First-principles data

Formula & Case & Functional & Remark & Share of the named motion in the band [%] \\
\hline
bare Ge(100), with buckled dimers (p(2×2)) & band of the rock of CH3 bonded to N (mixed with the rock of CH3 bonded to C; the lower in wavenumber of 2 such; 4 modes per cell) at the reacting site after the step Hf(NEtMe)4 → Hf(NEtMe)3* + NEtMe*, 1.3 nm² cell & r2SCAN+rVV10 & the product may have lower forms & 53 \\